First-principles data

r2SCAN+rVV10 shifted to the HSE06 gap run on PbGaBrCl4 (C2/m) finished: static index of refraction (electronic only) = 1.83, high-frequency dielectric constant ε_∞ = 3.33, refractive index n (λ = 589 nm) = 1.88, optical anisotropy Δn in the long-wavelength limit = 0.082, birefringence (λ = 589 nm) = 0.091, reciprocal dispersive power = 23
r2SCAN meta-GGA run on Zr5Al11 (No. 99) finished: average interband contribution to Im(ε) in the 800–2500 nm range = 35
r2SCAN+rVV10 run on Tl2PdCl4 (No. 123) finished: energy offset between the first and second valence bands = 0.68 eV
r2SCAN+rVV10 run on Tl3In4GaI8 (No. 166) finished: mean Bader atomic volume of thallium = 33.2 Å^3, mean Bader atomic volume of indium = 32.1 Å^3, mean Bader atomic volume of gallium = 26.6 Å^3, mean Bader atomic volume of iodine = 49.2 Å^3
r2SCAN meta-GGA run on Ba3RuO6 (No. 14) finished: pressure coefficient of the band gap dE_g/dP = -5.9 meV/GPa, computed hydrostatic deformation potential of the gap (dE_g/dlnV) = 0.57 eV, computed volume deformation potential of the minimum direct band gap = 0.50 eV, relative change in magnetic moment per unit volumetric strain, (dM/M)/(dV/V) = 0.17, bulk modulus of elasticity = 95.5 GPa
r2SCAN meta-GGA run on Ti2SiAs3 (No. 115) finished: mean net atomic charge of Ti from Bader analysis = 1.42 e, mean net atomic charge of Si from Bader analysis = -0.06 e, mean net atomic charge of As from Bader analysis = -0.93 e
r2SCAN+U run on MnTaO4 (No. 12) finished: Mn 3d orbital occupancy per atom = 4.9, occupied Mn 3d band center relative to the valence band maximum = -3.62 eV, Ta 5d orbital occupancy per atom = 2.3, occupied Ta 5d band center relative to the valence band maximum = -4.41 eV, O 2p orbital occupancy per atom = 5.0, occupied O 2p band center relative to the valence band maximum = -3.36 eV
r2SCAN+rVV10 run on La4GeAs2S (No. 10) (remark: metallic, and in good metals electrons carry most of the heat) finished: bulk/shear modulus ratio = 1.68, longitudinal acoustic velocity = 4.63 km/s, transverse acoustic velocity = 2.67 km/s, average sound velocity = 2.97 km/s, Debye temperature θ_D = 288 K, minimal lattice thermal conductivity (k_min) = 0.59 W/(m·K)
r2SCAN meta-GGA run on Y2RuInC (No. 123) finished: shear modulus = 58.1 GPa, Young's modulus E = 149 GPa, Poisson's ratio σ = 0.28, crystal density = 6.80 g/cc, bulk modulus of elasticity = 107 GPa, A^U = 1.4
r2SCAN meta-GGA run on Sr3Ni4Ge4 (I-43m) finished: bulk elastic modulus = 84 GPa
r2SCAN meta-GGA run on LaRuPF (No. 129) finished: bulk elastic modulus = 131 GPa
r2SCAN+U run on SrNiRu2O8 (C2/m) finished: mean Bader atomic volume of strontium = 17.8 Å^3, mean Bader atomic volume of nickel = 8.5 Å^3, mean Bader atomic volume of ruthenium = 12.5 Å^3, mean Bader atomic volume of oxygen = 15.4 Å^3
r2SCAN meta-GGA run on La2MgRh4P3 (No. 115) finished: interband part of Im ε(ω) at a photon energy of 3 eV = 15, interband part of Im ε(ω) at a photon energy of 5 eV = 8.2
r2SCAN meta-GGA run on SrAuGa2Ge (No. 44) finished: volume = 21.4 A^3/atom
r2SCAN+U run on NbV3O8 (Cm) finished: splitting between the top valence band and the next same-spin band = 0.09 eV
r2SCAN meta-GGA run on YRh4Al3 (No. 166) finished: ΔE_f = -1.02 eV per atom